Formula & Symmetry & System & Theory & Remark & top zone-centre optical mode [cm^-1] \\
\hline
YPt2Al3 & P6/mmm & - & PET-OMAD-S (machine-learned potential) & without LO-TO splitting & 463 \\
monoclinic Bi$_2$Si$_2$O$_7$ & C2/m & at 6 GPa & r²SCAN+D3(BJ)-ATM & without LO-TO splitting & 1032 \\
Zn5SeTe4 & I-4m2 & - & PET-OMat-S (machine-learned potential) & without LO-TO splitting & 201 \\
rhombohedral NaYSSe & R3m & - & DFT (LDA) & without LO-TO splitting & 266 \\
Ti$_2$ZnN MAX phase & - & - & MACE-MPA-0 (machine-learned potential) & without LO-TO splitting & 488 \\
trigonal BaRh$_2$O$_6$ & P$\bar{3}$1m & - & DFT-PBEsol & without LO-TO splitting & 655 \\
Pt2CoAl3 & P4/mmm & - & PET-OMAD-S (machine-learned potential) & without LO-TO splitting & 345 \\
tetragonal Pb$_5$Sb$_2$OTe & P4/mmm & - & DFT-HSE06 & without LO-TO splitting & 156 \\